With r²SCAN, we obtain for vacancy-mediated migration of Ta in cubic OsAl (space group Pm-3m) (substitutional on the Al site, paired with V_Al) (remark: this method missed its lab check) an extrinsic diffusion activation energy (fixed vacancy concentration) of 5.24 eV.